Computed values

binary-encounter-Bethe (BEB) theory on G0W0 levels//ωB97X-D3(BJ) run on gaseous GeMeF3, name: trifluoro(methyl)germane (remark: not checked against measurements) finished: electron energy at which the ionization cross section peaks = 100 eV
binary-encounter-Bethe (BEB) theory on G0W0 levels//ωB97X-D3(BJ) run on gaseous GeCl4(NMe3), name: tetrachloro(trimethylamine)germanium (remark: not checked against measurements) finished: electron energy at which the ionization cross section peaks = 70 eV
binary-encounter-Bethe (BEB) theory on G0W0 levels//ωB97X-D3(BJ) run on gaseous GeH3Et, name: ethylgermane (remark: not checked against measurements) finished: electron energy at which the ionization cross section peaks = 66 eV
binary-encounter-Bethe (BEB) theory on G0W0 levels//ωB97X-D3(BJ) run on gaseous CaF, name: calcium monofluoride (remark: not checked against measurements) finished: electron energy at which the ionization cross section peaks = 48 eV
binary-encounter-Bethe (BEB) theory on G0W0 levels//ωB97X-D3(BJ) run on gaseous In(SiCl3)Cl2, name: dichloro(trichlorosilyl)indium (remark: not checked against measurements) finished: electron energy at which the ionization cross section peaks = 70 eV
binary-encounter-Bethe (BEB) theory on G0W0 levels//ωB97X-D3(BJ) run on gaseous BH2(NMe3), name: dihydrido(trimethylamine)boron (remark: not checked against measurements) finished: electron energy at which the ionization cross section peaks = 69 eV
binary-encounter-Bethe (BEB) theory on G0W0 levels//ωB97X-D3(BJ) run on gaseous S(NHMe)(NEtMe), name: (ethylmethylamido)(methylamido)sulfur (remark: not checked against measurements) finished: electron energy at which the ionization cross section peaks = 72 eV
binary-encounter-Bethe (BEB) theory on G0W0 levels//ωB97X-D3(BJ) run on gaseous AlMe2(OEt), name: ethoxodimethylaluminium (remark: not checked against measurements) finished: electron energy at which the ionization cross section peaks = 72 eV
binary-encounter-Bethe (BEB) theory on G0W0 levels//ωB97X-D3(BJ) run on gaseous CFBr, name: bromofluoromethylene (remark: not checked against measurements) finished: electron energy at which the ionization cross section peaks = 77 eV
binary-encounter-Bethe (BEB) theory on G0W0 levels//ωB97X-D3(BJ) run on gaseous S2F2, name: disulfur difluoride (remark: not checked against measurements) finished: electron energy at which the ionization cross section peaks = 88 eV
binary-encounter-Bethe (BEB) theory on G0W0 levels//ωB97X-D3(BJ) run on gaseous AlMe2(NHtBu), name: (tert-butylamido)dimethylaluminium (remark: not checked against measurements) finished: electron energy at which the ionization cross section peaks = 70 eV
binary-encounter-Bethe (BEB) theory on G0W0 levels//ωB97X-D3(BJ) run on gaseous GaCl3(py), name: trichloro(pyridine)gallium (remark: not checked against measurements) finished: electron energy at which the ionization cross section peaks = 74 eV
binary-encounter-Bethe (BEB) theory on G0W0 levels//ωB97X-D3(BJ) run on gaseous TeOF, name: fluorooxotellurium (remark: not checked against measurements) finished: electron energy at which the ionization cross section peaks = 84 eV
binary-encounter-Bethe (BEB) theory on G0W0 levels//ωB97X-D3(BJ) run on gaseous SiMe3(OEt), name: ethoxytrimethylsilane (remark: not checked against measurements) finished: electron energy at which the ionization cross section peaks = 74 eV
binary-encounter-Bethe (BEB) theory on G0W0 levels//ωB97X-D3(BJ) run on gaseous GeCl4(py), name: tetrachloro(pyridine)germanium (remark: not checked against measurements) finished: electron energy at which the ionization cross section peaks = 70 eV
binary-encounter-Bethe (BEB) theory on G0W0 levels//ωB97X-D3(BJ) run on gaseous GaCl2(hfac), name: dichloro(hexafluoroacetylacetonato)gallium (remark: not checked against measurements) finished: electron energy at which the ionization cross section peaks = 98 eV
binary-encounter-Bethe (BEB) theory on G0W0 levels//ωB97X-D3(BJ) run on gaseous C3F6, name: hexafluoropropene (remark: not checked against measurements) finished: electron energy at which the ionization cross section peaks = 116 eV